[r²SCAN+rVV10] a-SiO₂ with 4.1 surface OH sites per nm², etch step (*O)SiF3 + HF(g) + iPrOH(g) → *OH + CH3(CH(CH3)(OH))(g) + SiF4(g) (HF breaking the last Si-O back bond, with iPrOH as the proton's relay; once the site has reacted with 2 HF), reacting Si initially has nearest neighbors F at 1.56, 1.57 and 1.57 Å and O at 1.60 Å and loses its bond to the one at 1.60 Å, 1.45 nm² cell (remark: one patch of a glass that a learned potential made; one site of one small amorphous model; the surface is metastable, as it has a lower form): change in the cell's outward dipole (after the step, with any gaseous product gone, from the surface before the step) = 0.10 e Å
[HSE06 ΔSCF] As-terminated In₀.₅Ga₀.₅As(001) capped with Al₂O₃, As atom (bonded to 1 As at 2.44 Å, 1 Al at 2.46 Å, 1 Ga at 2.60 Å and 1 In at 2.70 Å; 4.3 Å from the defect's centre; 1.2 Å into the In0.5Ga0.5As from the interface) at a regular As-As bond with added 2 H (charge +2; 1.1 Å into the In0.5Ga0.5As from the interface) in a stack (remark: atoms' shifts narrowly missed their lab check; one small model of the interface; the alloy is an ordered stand-in; atoms move off their sites): core-level As 3d binding-energy shift (relative to the same atom without the defect) = 1.62 eV
[r²SCAN ΔSCF on r²SCAN+rVV10 geometries] hydroxylated monoclinic ZrO₂(-111) surface (4.5 bridging OH/nm²), C atom (bonded to 3 F and C) of intact adsorbed CF3COOH, at a coverage of 0.75/nm² (remark: not checked against measurements; at best metastable, as a reacted form is lower; a bond of the surface opens): core-level C 1s binding-energy shift (relative to C bonded to 3 F and C in gaseous CF3COOH) = -2.35 eV, initial-state part of the C 1s shift (relative to C bonded to 3 F and C in gaseous CF3COOH) = -0.92 eV, final-state (screening) part of the C 1s shift (relative to C bonded to 3 F and C in gaseous CF3COOH) = -1.43 eV
[HSE06 on r²SCAN geometries] amorphous 1:3:2 indium-gallium-zinc oxide, Ga atom (bonded to 4 O; 2.86 Å from the defect) at an O vacancy holding one H (charge +1; as H on metal; the missing O was bonded to 2 Ga and 1 Zn; nearest metals Ga at 1.8 Å, Ga at 1.9 Å, Zn at 2.2 Å, Ga at 2.9 Å and Zn at 3.4 Å) (remark: such values missed their lab check; a learned potential made the glass): quadrupole coupling C_Q of ⁷¹Ga = 25.2 MHz
[r²SCAN] Ti in P63/mmc, Hf migration by the vacancy mechanism, on Ti's site, paired with a vacancy of Ti (remark: a structure wasn't relaxed in its final electronic state): magnetic moment of Hf (at the transition state) = 0.01 μB, relaxation volume (at the transition state) = -2.2 Å³, shortest Hf-Ti distance (at the transition state) = 2.83 Å
[r²SCAN+rVV10] orthorhombic (Pca2_1) Hf₀.₅Zr₀.₅O₂(001) ferroelectric capacitor with Ru(0001) electrodes at zero bias, 8 cation planes thick, ordered alloy, hcp Ru strained to fit the film, abrupt single-domain model, polarization counted from cubic fluorite, polarized from bottom to top, with one O moved from the film's outermost layer into the electrode at the top interface, one per 79 Å², neutral cell, planes counted from the interface that the polarization points away from (remark: not checked against measurements; the electrode is strained by up to 5.9%): defect-induced band shift relative to the Fermi level in cation plane 7 = -0.11 eV, defect-induced band shift relative to the Fermi level in cation plane 8 = -0.10 eV
[r²SCAN+rVV10] fluorinated monoclinic HfO2(-111), with 18.3 F per nm², reaction Hf* + 4 F* + 2 CH3COOH(g) → Hf vacancy + HfF2(CH3COO)2(g) + 2 HF(g) at a top Hf atom (originally bonded to 6 F; already out on the surface, 6.3 Å from its lattice site), in a rebuilt form of the surface, 1.31 nm² cell (remark: this method missed its lab check on which materials etch; the surface has many rebuilt forms, and lower ones may exist; the surface is metastable, as it has a lower form): overall reaction energy per atom removed = 2.66 eV
[HSE06] orthorhombic Hf₀.₅Zr₀.₅O₂(100)/amorphous SiO₂ stack, Zr atom (bonded to 6 O at 2.02 to 2.33 Å; 2.3 Å from the defect's centre; 1.5 Å into the orthorhombic Hf0.5Zr0.5O2 from the interface) at an O vacancy (charge 0; 0.4 Å into the orthorhombic Hf0.5Zr0.5O2 from the interface) in a stack (remark: one small model of the interface; the alloy is an ordered stand-in): intrinsic-atomic-orbital (IAO) charge of Zr (ground state) = 1.54 e
[LAK on r²SCAN geometries] a-InGaO (In:Ga = 2:1), O atom (neighbours Ga at 1.91 Å (which has 4 O), In at 2.12 Å (5 O), In at 2.21 Å (5 O), In at 2.31 Å (6 O); 2.32 Å from the defect) at an O vacancy (charge 0; the missing O was bonded to 4 In; nearest metals In at 1.7 Å, In at 1.9 Å, In at 2.3 Å, In at 2.4 Å and Ga at 3.5 Å) (remark: such values missed their lab check; a learned potential made the glass; it may ionize in a larger cell): quadrupole coupling C_Q of ¹⁷O = 2.43 MHz, field-gradient asymmetry η = 0.26
[r²SCAN] amorphous 10:1:1 indium-gallium-zinc oxide, O atom (bonded to 3 In and 1 Zn at 2.05 to 2.26 Å), melt-quench model no. 7, without defects (remark: such values missed their lab check; a learned potential made the glass): quadrupole coupling C_Q of ¹⁷O = -1.44 MHz, field-gradient asymmetry η = 0.85
[LDA] polar o-HfO₂ co-doped on the cation sublattice with Y (12.5%) and Mo (6.25%), zero stress, single Hf₂₆Y₄Mo₂O₆₄ SQS, lowest-energy unconstrained switching path found, 32 f.u. reversed (remark: not checked against measurements; the saddle is unconfirmed; its saddle is one of uniform reversal): switching barrier = 32.0 meV per formula unit
[HSE06] t-hafnium(IV) oxide, Auᵢ center (remark: this charge state isn't settled): distance from the Au atom to its nearest neighbour, O (charge +4) = 1.95 Å, distance from the Au atom to its nearest neighbour, O (charge +3) = 1.94 Å, distance from the Au atom to its nearest neighbour, O (charge +1) = 2.27 Å, distance from the Au atom to its nearest neighbour, O (charge -1) = 2.50 Å, distance from the Au atom to its nearest neighbour, O (charge -3) = 2.44 Å
[LDA + Kubo-Greenwood on PBEsol geometries] molybdenum in Im-3m, randomly placed Zr atoms on Mo sites, concentration of 6.0 per 100 host sites, no thermal vibrations, isotropic average: residual resistivity = 6.0 μΩ cm, residual resistivity per defect concentration = 1.0 μΩ cm per % of sites
[PBEsol] antipolar orthorhombic (Pbca) ZrO2 with Si on 3.12% of the cation sites and Sn on 3.12% of the cation sites, stress-free, one quasi-random Zr30SiSnO64 cell (remark: not checked against measurements): shortest edge of the pseudocubic cell = 5.012 Å, middle edge of the pseudocubic cell = 5.070 Å, longest edge of the pseudocubic cell = 5.229 Å
[r²SCAN-D4/SMD//B3LYP-D4] the aqueous cleavage of the Si-O bond of Si(CH3)2(OH)-OH (a cluster model of a low-k organosilicate) by OH⁻, 3 further explicit waters, etchant at 1 mol/L, associative path (remark: this method missed its lab check): Gibbs energy of the reactant complex relative to the separated reactants (25 °C) = -3.9 kJ/mol, Gibbs energy of the first transition state relative to the separated reactants (Si-O forms, 25 °C) = 59.7 kJ/mol, Gibbs energy of the intermediate relative to the separated reactants (adduct, 25 °C) = 56.4 kJ/mol, Gibbs energy of the second transition state relative to the separated reactants (Si-O breaks, 25 °C) = 61.2 kJ/mol, Gibbs energy of the product complex relative to the separated reactants (25 °C) = -5.2 kJ/mol
[DD-PBE0 on HSE06 geometries] rock-salt magnesium monoxide, Ti(Mg)–Na(Mg) complex, charge 0, spin 1/2, about Cs symmetry, nucleus: O with 1 Ti at 2.10 Å and 5 Mg at 2.12 to 2.13 Å, 2.1 Å from the atom with the most spin, mean of 2 alike: isotropic ¹⁷O hyperfine coupling a = 0.68 MHz, axial ¹⁷O hyperfine coupling b (A∥ = a + 2b) = -3.78 MHz, quadrupole coupling eQVzz/h of ¹⁷O = 0.78 MHz, net spin on the atom (in its Voronoi cell) = 0.026 electrons